GGA-PBEsol run on W3Te4, (10-11) film, about 14 Å thick, with Se for the outermost Te finished: calculated band gap Eg = 0.00 eV
HSE run on Ba2AuP (space group R3m), (11-20) surface, 9.1 Å film finished: calculated band gap Eg = 0.99 eV